Formula  Symmetry  System  Functional  Remark  Result
SrCaF₂  R-3m  -  SOGGA  -  density of states within about 0.2 eV of the Fermi level 0.246 states/eV per atom; mean Fermi velocity 2.777 10⁵ m/s
BaPdGeSi₂  I4mm  (100)-oriented surface, 8.8 Å slab  HSE12s  doubtful  density of states within about 0.2 eV of the Fermi level 0.320 states/eV per atom
Pt₄AgZn₅  P4/mmm  -  HSE06  -  density of states within about 0.2 eV of the Fermi level 0.187 states/eV per atom
LaIrAl₃  I4mm  -  vdW-DF-C09  -  density of states within about 0.2 eV of the Fermi level 0.629 states/eV per atom
Hf2NbAg  P4/mmm  (110) surface, 9.5 Å film  r2SCAN  -  density of states within about 0.2 eV of the Fermi level 1.022 states/eV per atom
Pd₈Te  -  (110)-oriented film, ~12 Å thick, outermost Pd replaced by Ni  HSE06  -  density of states within about 0.2 eV of the Fermi level 0.355 states/eV per atom; spin polarisation near the Fermi level 2.74 %; largest spin moment on one atom 1.002 μB
Sc3SiSe  P21/m  (001) surface, 15.1 Å film  optB86b-vdW  -  density of states within about 0.2 eV of the Fermi level 0.777 states/eV per atom
Nb2W2Mo3  C2/m  (001) surface, 21.1 Å film  r2SCAN  -  density of states within about 0.2 eV of the Fermi level 0.591 states/eV per atom